With TASK, we obtain for an As dangling bond (backed by one Al, one Ga and one In) with added Br near the interface of Al2O3 on As-terminated In0.5Ga0.5As(001) (depth 0.8 Å in In0.5Ga0.5As from interface 2, between its lower As-terminated (001) face and Al2O3) (remark: one site in one model; one charge is only metastable; a lower structure may be missing; the passivant also bonds to other atoms; the passivant doesn't stay bonded at the defect; the defect moves or rebonds away from this site; a nearby site is lower; a lower state of another sort isn't counted; the same calculation in HSE06 missed its lab check) an Et − Ev (0/-1), In0.5Ga0.5As of -0.94 eV.